Simulation summary

Q: What does DD-RSH-CAM give for Ir substituting for Hf in monoclinic hafnium oxide (remark: spin-orbit coupling matters here, and is left out; less sure for a partly filled d or f shell)?
A: The (+2/+1) thermodynamic transition level above the valence band edge is 1.42 eV, the (+2/+1) thermodynamic transition level below the conduction band edge is 5.37 eV, the (+1/0) thermodynamic transition level above the valence band edge is 2.08 eV, the (+1/0) thermodynamic transition level below the conduction band edge is 4.70 eV, the (0/-1) thermodynamic transition level above the valence band edge is 3.15 eV and the (0/-1) thermodynamic transition level below the conduction band edge is 3.63 eV.

Task: estimate the rev-vdW-DF2 result for O2 on Se's site in free-standing monolayer 1T-HfSe2 (remark: a shallow level, mostly set by the cell's size; depends on the cell's size; one charge is never the lowest in HSE06 (negative U); such values missed their lab check).
Answer: (-1/-2) thermodynamic transition level above the valence band edge 0.48 eV, (-1/-2) thermodynamic transition level below the conduction band edge 0.09 eV and ε(-1/-2) − E_vac -5.21 eV

Task: estimate the DD-RSH-CAM result for Ga on Zr's site in ZrSiO4 in I41/amd (remark: this method missed its lab check).
Answer: (+1/-1) thermodynamic transition level above the valence band edge 2.00 eV and (+1/-1) thermodynamic transition level below the conduction band edge 5.97 eV

Q: What does dielectric-dependent range-separated hybrid r2SCAN give for a single Mo atom adsorbed on a free-standing 2H-MoS₂ monolayer at +4% biaxial strain (remark: depends on the cell's size; the same atoms are lower as another defect; such values missed their lab check)?
A: The (+1/0) thermodynamic transition level above the valence band edge is 1.03 eV, the (+1/0) thermodynamic transition level below the conduction band edge is 0.73 eV, the ε(+1/0) − E_vac is -5.33 eV, the (0/-1) thermodynamic transition level above the valence band edge is 1.40 eV, the (0/-1) thermodynamic transition level below the conduction band edge is 0.36 eV and the ε(0/-1) − E_vac is -4.96 eV.

Task: estimate the r2SCAN with HSE06 band edges result for Co substituting for Ga in Al₇GaN₈ in Cm, monoclinic (chemically ordered alloy) (remark: less sure for a partly filled d or f shell; the host's gap may be too narrow; this method missed its lab check).
Answer: (+2/+1) thermodynamic transition level above the valence band edge 0.47 eV, (+2/+1) thermodynamic transition level below the conduction band edge 4.76 eV, (+1/0) thermodynamic transition level above the valence band edge 1.12 eV, (+1/0) thermodynamic transition level below the conduction band edge 4.11 eV, (0/-1) thermodynamic transition level above the valence band edge 2.43 eV and (0/-1) thermodynamic transition level below the conduction band edge 2.80 eV

Q: What does HSE06 give for N substituting for O in free-standing monolayer BiOCl (remark: such values missed their lab check)?
A: The (+2/-1) thermodynamic transition level above the valence band edge is 1.09 eV, the (+2/-1) thermodynamic transition level below the conduction band edge is 2.68 eV and the ε(+2/-1) − E_vac is -7.09 eV.

Q: What does HISS give for a complex of substitutional C and a H interstitial in germanium-I (net spin moment: 1 μB for charge 0, 0 μB for charge -1, metastable defect configuration for charge -1) (remark: this method missed its lab check)?
A: The (0/-1) thermodynamic transition level above the valence band edge is 0.80 eV and the (0/-1) thermodynamic transition level below the conduction band edge is 0.26 eV.

Task: estimate the r2SCAN with HSE06 band edges result for La substituting for B in c-boron nitride (remark: not converged with the cell's size; less sure for a partly filled d or f shell; an unsure finite-size correction; the host's gap may be too narrow).
Answer: (+2/+1) thermodynamic transition level above the valence band edge 0.58 eV and (+2/+1) thermodynamic transition level below the conduction band edge 5.21 eV

Q: What does r²SCAN give for C substituting for O in monoclinic gallium oxide (O site in a shell of 3 Ga, mean radius 1.91 Å, charge states +4 and +3 with net moments of 0 μB and 1 μB respectively, the +4 state being metastable) (remark: it has rearranged away from the named sites; one charge is never the lowest (negative U); an unsure charge correction; this method missed its lab check)?
A: The (+4/+3) thermodynamic transition level above the valence band edge is 1.27 eV and the (+4/+3) thermodynamic transition level below the conduction band edge is 1.76 eV.

Q: What does DD-RSH-CAM give for a Cl interstitial in cassiterite (tin dioxide) (remark: a lower state may be missing; the host's gap may be too wide; this method missed its lab check)?
A: The (+3/+1) thermodynamic transition level above the valence band edge is 1.87 eV and the (+3/+1) thermodynamic transition level below the conduction band edge is 2.27 eV.

Q: What does HISS give for Pt on Hf's site in HfZrO4 in Pc (net spin 0 μB at charge 0 and 1 μB at charge -1) (remark: this method missed its lab check)?
A: The (0/-1) thermodynamic transition level above the valence band edge is 3.38 eV and the (0/-1) thermodynamic transition level below the conduction band edge is 3.11 eV.

Q: What does HSE06 give for P on O's site in alpha-quartz SiO2 in P3221 (in its lowest form at each charge) (remark: not checked against measurements)?
A: The (0/-1) thermodynamic transition level above the valence band edge is 4.88 eV, the shift per unit pressure of the (0/-1) defect level measured from the valence band edge, E_T − E_V is 30 meV/GPa and the ∂(E_CBM − ε(0/-1))/∂P is 75 meV/GPa.

Task: estimate the r²SCAN result for P on O's site in alpha-Al2O3 in R-3c (net spin 1 μB at charge 0 and 0 μB at charge -1) (remark: this method missed its lab check).
Answer: (0/-1) thermodynamic transition level above the valence band edge 3.68 eV and (0/-1) thermodynamic transition level below the conduction band edge 3.47 eV

Task: estimate the HSE06 result for a Cu interstitial in zeta-niobium pentoxide (remark: a lower state may be missing; a less sure level; less sure for a partly filled d or f shell; a charge may not be stable; an unsure finite-size correction; the carriers may be the host's own; the host's gap is unsure; this method missed its lab check).
Answer: (+5/+4) thermodynamic transition level above the valence band edge 0.15 eV and (+5/+4) thermodynamic transition level below the conduction band edge 4.02 eV

Task: estimate the DD-r2SCAN result for Co substituting for Ga in IGZO in P2/m, monoclinic (ordered cations, spin moment of 3 μB in the +1 charge state and 4 μB in the 0 charge state) (remark: the spin is unsure).
Answer: (+1/0) thermodynamic transition level above the valence band edge 0.64 eV and (+1/0) thermodynamic transition level below the conduction band edge 3.44 eV

Q: What does HSE06 give for a Ge interstitial in diamond cubic silicon (ground-state configuration in each charge state)?
A: The (+2/0) thermodynamic transition level above the valence band edge is 0.60 eV, the shift per unit pressure of the (+2/0) defect level measured from the valence band edge, E_T − E_V is -4 meV/GPa and the ∂(E_CBM − ε(+2/0))/∂P is -14 meV/GPa.

Task: estimate the HSEsol result for Fe on Ga's site in wurtzite GaN in P63mc (in its lowest form at each charge) (remark: not checked against measurements).
Answer: (0/-1) thermodynamic transition level above the valence band edge 2.80 eV, shift per unit pressure of the (0/-1) defect level measured from the valence band edge, E_T − E_V 12 meV/GPa and ∂(E_CBM − ε(0/-1))/∂P 25 meV/GPa
In the lab, GaN (P63mc) shows a defect level below the conduction band of 0.58 eV (for Fe, acceptor, Ga site, electron trap E3, DLTS).

Q: What does HSE06 give for C on N's site in Si2N2O in Cmc21 (in its lowest form at each charge) (remark: not checked against measurements)?
A: The (0/-1) thermodynamic transition level above the valence band edge is 2.66 eV, the shift per unit pressure of the (0/-1) defect level measured from the valence band edge, E_T − E_V is 11 meV/GPa and the ∂(E_CBM − ε(0/-1))/∂P is 47 meV/GPa.

Task: estimate the r2SCAN+rVV10 result for an adatom of F on free-standing monolayer antimonene (buckled honeycomb) (remark: such values missed their lab check).
Answer: (+1/0) thermodynamic transition level above the valence band edge 0.01 eV, (+1/0) thermodynamic transition level below the conduction band edge 1.49 eV, ε(+1/0) − E_vac -5.06 eV, (0/-1) thermodynamic transition level above the valence band edge 0.73 eV, (0/-1) thermodynamic transition level below the conduction band edge 0.77 eV and ε(0/-1) − E_vac -4.34 eV

Q: What does HISS give for Li on Zr's site in monoclinic ZrO2 in P21/c (net spin 0 μB at charge -1 and 1 μB at charge -2) (remark: one charge is never the lowest (negative U); this method missed its lab check)?
A: The (-1/-2) thermodynamic transition level above the valence band edge is 2.62 eV and the (-1/-2) thermodynamic transition level below the conduction band edge is 3.52 eV.

Q: What does r2SCAN+rVV10 with HSE06 band edges give for Cr substituting for Ge in cristobalite-like germanium diselenide in I-42d, tetragonal (remark: less sure for a partly filled d or f shell; this method missed its lab check)?
A: The (+1/0) thermodynamic transition level above the valence band edge is 0.28 eV, the (+1/0) thermodynamic transition level below the conduction band edge is 2.09 eV, the (0/-1) thermodynamic transition level above the valence band edge is 1.21 eV, the (0/-1) thermodynamic transition level below the conduction band edge is 1.17 eV, the (-1/-2) thermodynamic transition level above the valence band edge is 2.07 eV and the (-1/-2) thermodynamic transition level below the conduction band edge is 0.31 eV.

Task: estimate the r2SCAN+rVV10 result for interstitial vanadium inside the layer in free-standing monolayer 2H-WSe2 (remark: the same atoms are lower as another defect; such values missed their lab check).
Answer: (+1/0) thermodynamic transition level above the valence band edge 0.90 eV, (+1/0) thermodynamic transition level below the conduction band edge 0.81 eV, ε(+1/0) − E_vac -4.45 eV, (0/-1) thermodynamic transition level above the valence band edge 1.82 eV, (0/-1) thermodynamic transition level below the conduction band edge -0.12 eV and ε(0/-1) − E_vac -3.52 eV

Task: estimate the HSE06 result for N on O's site in amorphous In-Zn oxide (In:Zn = 1:3) (at an O site originally bonded to Zn at 1.92 Å, Zn at 1.96 Å, Zn at 1.99 Å, Zn at 2.02 Å) (remark: a learned potential made the glass; not checked against measurements, and a related check on crystals missed; one site in one model).
Answer: (+1/-1) thermodynamic transition level above the valence band edge 1.89 eV

Q: What does HSE06 give for a Pt interstitial in rhombohedral lanthanum aluminate (remark: a lower state may be missing; spin-orbit coupling matters here, and is left out; less sure for a partly filled d or f shell; r2SCAN misplaces the host's 4f levels; the host's gap may be too narrow; this method missed its lab check)?
A: The (+2/0) thermodynamic transition level above the valence band edge is 3.58 eV and the (+2/0) thermodynamic transition level below the conduction band edge is 1.84 eV.

Q: What does dielectric-dependent range-separated hybrid r2SCAN give for substitutional Te on the S site in freestanding 1T-PtS₂ monolayer (remark: the defect holds the carrier little better than the perfect sheet does; a charge is only barely stable; such values missed their lab check)?
A: The (0/-1) thermodynamic transition level above the valence band edge is 3.02 eV, the (0/-1) thermodynamic transition level below the conduction band edge is 0.14 eV and the ε(0/-1) − E_vac is -4.24 eV.

Q: What does DD-RSH-CAM give for Y substituting for In in Al₇InN₈ in Cm, monoclinic (chemically ordered alloy) (remark: a charge may not be stable)?
A: The (+2/+1) thermodynamic transition level above the valence band edge is 0.03 eV and the (+2/+1) thermodynamic transition level below the conduction band edge is 5.19 eV.

Q: What does r²SCAN give for As substituting for Si in β-silicon nitride in P6₃/m, hexagonal (ground-state configuration in each charge state) (remark: not checked against measurements)?
A: The (+1/-1) thermodynamic transition level above the valence band edge is 2.41 eV, the shift per unit pressure of the (+1/-1) defect level measured from the valence band edge, E_T − E_V is 8 meV/GPa and the ∂(E_CBM − ε(+1/-1))/∂P is 6 meV/GPa.

Q: What does r²SCAN give for substitutional N on the O site in amorphous In-Ga-O (In:Ga = 3:1) (on a threefold-coordinated O site with Ga (1.84, 1.88 Å) and In (2.18 Å) neighbors in the pristine host) (remark: a learned potential made the glass; not checked against measurements, and a related check on crystals missed; one site in one model)?
A: The (+1/-1) thermodynamic transition level above the valence band edge is 0.96 eV.

Task: estimate the r2SCAN+rVV10 with HSE06 band edges result for Al substituting for As in monoclinic arsenic triselenide in P2₁/c, monoclinic (site 4e (3 × Se, mean bond length 2.42 Å)) (remark: a charge may not be stable; a lower state may be missing).
Answer: (0/-2) thermodynamic transition level above the valence band edge 1.81 eV and (0/-2) thermodynamic transition level below the conduction band edge 0.18 eV

Task: estimate the PBEsol on r2SCAN geometries result for an extra Cu atom in amorphous La2Hf2O7 (mean over cells' lowest sites) (remark: not checked against measurements; a learned potential made the glass).
Answer: (+2/+1) thermodynamic transition level above the valence band edge 0.72 eV and (+1/-1) thermodynamic transition level above the valence band edge 2.72 eV

Q: What does HSE06 give for a B interstitial in 4H-silicon carbide (net spin moment: 0 μB for charge +1, 1 μB for charge 0, metastable defect configuration for charge +1) (remark: one charge is never the lowest (negative U))?
A: The (+1/0) thermodynamic transition level above the valence band edge is 2.04 eV and the (+1/0) thermodynamic transition level below the conduction band edge is 1.10 eV.

Q: What does HSE06 give for Si on N's site in wurtzite AlN in P63mc (in its lowest form at each charge) (remark: not checked against measurements)?
A: The (0/-1) thermodynamic transition level above the valence band edge is 2.91 eV, the shift per unit pressure of the (0/-1) defect level measured from the valence band edge, E_T − E_V is 11 meV/GPa and the ∂(E_CBM − ε(0/-1))/∂P is 33 meV/GPa.